Computed values

Calculations on glassy Ge0.15Te0.51Se0.34 with r²SCAN+rVV10 (remark: a learned potential made the glass) yield a mass density of 5.030 g/cm3, an E of 17.2 GPa, an average coordination number of 2.40, a mean bond distance of 2.585 angstrom and a formation energy relative to the pure elements of -0.0122 eV/atom.